1. BiGaO5C [Pbcm]: r2SCAN+rVV10 E_form -1.58 eV/atom
2. ordered Sn0.5Ge0.5O2 [Cmmm]: r2SCAN+rVV10 E_form -1.89 eV/atom
3. Rb12GaGe4VS18 [Cm]: r2SCAN+rVV10 E_form -1.16 eV/atom
4. MnRuO7S [P-1]: r2SCAN+U+rVV10 E_form -1.44 eV/atom
5. LiBeTiF7 [R3]: r2SCAN+U E_form -3.50 eV/atom
6. Al6NiCu5Se12 [Pmm2]: r2SCAN E_form -0.72 eV/atom
7. Mg2LaAsS5 [P-1]: r2SCAN+rVV10 E_form -1.47 eV/atom
8. Tl5Au2Tc [P-1]: r2SCAN E_form 0.00 eV/atom
9. In4B [P2/m]: r2SCAN E_form 0.06 eV/atom
10. NbGe2 [Cmcm]: r2SCAN E_form -0.18 eV/atom [expt.: NbGe2 (P6222): formation enthalpy -20.8 kcal/mol (298 K)]
11. Zr2Hf6C [I4/mmm]: r2SCAN E_form -0.15 eV/atom
12. VCrAgO4 [Pmmn]: r2SCAN+U E_form -1.89 eV/atom